Simulation summary

formula  symmetry  case  theory  result
ZrV3C4  R-3m  O substituting for C (next to 6 V), 1 in 16  HSE  density of states within about 0.4 eV of the Fermi level 0.290 states/eV per atom
intermetallic Co2Ni3Al5  P4/mmm  -  HSE  density of states within about 0.4 eV of the Fermi level 0.288 states/eV per atom
intermetallic ScHfZr6  P-6m2  -  r2SCAN+SOC  density of states within about 0.4 eV of the Fermi level 0.856 states/eV per atom
zirconium niobium carbide (ZrNb3C3)  R3m  Hf_Zr, substituted fraction x = 1/4  vdW-DF-C09  density of states within about 0.4 eV of the Fermi level 0.558 states/eV per atom
Ca2LaGa6  P-31m  neutral Ga vacancy, 54-atom cell  r²SCAN  density of states within about 0.4 eV of the Fermi level 0.444 states/eV per atom
cubic Laves phase TiCr2  -  Cu_Ti, substituted fraction x = 1/8  MS-PBEl  density of states within about 0.4 eV of the Fermi level 0.860 states/eV per atom
LuCu2O4  I41/a  neutral Cu vacancy, 28-atom cell  r²SCAN  density of states within about 0.4 eV of the Fermi level 0.172 states/eV per atom; spin polarisation near the Fermi level 24.80 %; net spin moment of the cell 0.999 μB; largest spin moment on one atom 0.517 μB
magnesium palladium telluride (MgPd7Te2)  Fmmm  S_Te, substituted fraction x = 1/6  r²SCAN  density of states within about 0.4 eV of the Fermi level 0.474 states/eV per atom